## Hg3Zn4Te7 (R3m), R3m order with 29% unlike pairs
PET-OMat-S (machine-learned potential) results
E$_{rel}$ (reference: R3m ordering, 43% unlike pairs): -0.020 meV atom⁻¹